| Formula | Case | Method | Surface energy [J/m2] | measured |
|---|---|---|---|---|
| Ni | (110) surface plane, slab thickness = 14.7 Å | PET-OMat-S (machine-learned potential) | 2.45 | Ni (Fm-3m): mean surface energy = 2.28 J/m² (solid-vapor surface) |